First-principles data

When ScAlN₂ (space group C2/m, No. 12) is calculated with DFT-PBEsol, the directional harmonic mean hole mass ⟨1/mh*⟩⁻¹ is 0.418 m_0.
When TiSn₃S₇Se (space group R3m, No. 160) (+1% strain applied along the [0001] axis) is calculated with DFT (r2SCAN) (remark: doubtful), the directional harmonic mean hole mass ⟨1/mh*⟩⁻¹ is 1.006 m_0.
When InAl₅N₆ (space group P3m1, No. 156) ((0001) plane strained biaxially by -1%) is calculated with GLLB-SC (remark: doubtful: the differences between the cells may be largely numerical noise or rounding), the directional harmonic mean hole mass ⟨1/mh*⟩⁻¹ is 0.788 m_0.
When NaAgH₂S₂ (space group Pm, No. 6) is calculated with SCAN, the directional harmonic mean hole mass ⟨1/mh*⟩⁻¹ is 0.958 m_0.